Compound & System & Functional & Remark & Result \\
\hline
SiO2(101) surface in the α-cristobalite phase with a silanol number of 4.9 OH/nm² (single silanols) & etch step (*CH2)SiF2(CH3) + H2O(g) → *CH3 + SiF2(CH3)(OH)(g) (H2O breaking the last Si-C back bond), lateral cell size: 1.63 nm² & HSE06-D3(BJ)//r²SCAN+rVV10 with a ωB97M-V cluster correction & r2SCAN+rVV10 missed its lab check on barriers & activation energy Ea with respect to the adsorbed reactant state 2.43 eV; ΔE‡ measured from the separated reactants 1.73 eV; activation energy of the reverse reaction starting from the adsorbed products 2.81 eV \\
Si(111) whose top-layer Si atoms each carry one H & etch step (*Si)GeF3 + HF(g) + H2O(g) → *SiH + GeF4(g) + H2O(g) (HF breaking the last Ge-Si back bond, with H2O as the proton's relay), in-plane supercell area: 1.15 nm2 & rev-vdW-DF2//r²SCAN+rVV10 & r2SCAN+rVV10 missed its lab check on barriers & energy barrier from the adsorbed state 1.93 eV; energy of the TS referenced to the separated reactants 1.03 eV; activation energy of the reverse reaction, measured from the adsorbed products 1.18 eV \\
amorphous Si3N4 with 4.3 NH2 and 4.3 NH per nm² & etch step (*N)3Si(NH2) + HF(g) → (*N)3SiF + NH3(g) (HF replacing NH2), at the Si that starts bonded to N at 1.72, N at 1.75, N at 1.77 and N at 1.77 Å, whose 1.72 Å bond breaks, 1.16 nm² cell & HSE06-D3(BJ)//r²SCAN+rVV10 with a ωB97M-V cluster correction & r2SCAN+rVV10 missed its lab check on barriers; its edge-sharing tetrahedra may be unusually reactive; one patch of a glass that a learned potential made; one site of one small amorphous model; the surface is metastable, as it has a lower form & activation energy Ea with respect to the adsorbed reactant state 1.02 eV; ΔE‡ measured from the separated reactants 0.14 eV; activation energy of the reverse reaction starting from the adsorbed products 1.52 eV \\
otherwise H-covered Si(110) & reaction CH3* + H* → CH4(g) (recombinative desorption) at two top atoms that surface each other across a trough (Si-CH3 and Ge-H), 1.25 nm² cell & rev-vdW-DF2//r²SCAN+rVV10 & r2SCAN+rVV10 missed its lab check on barriers & activation barrier (from the start of the path) 2.37 eV; reverse barrier height measured from the adsorbed product state 0.77 eV \\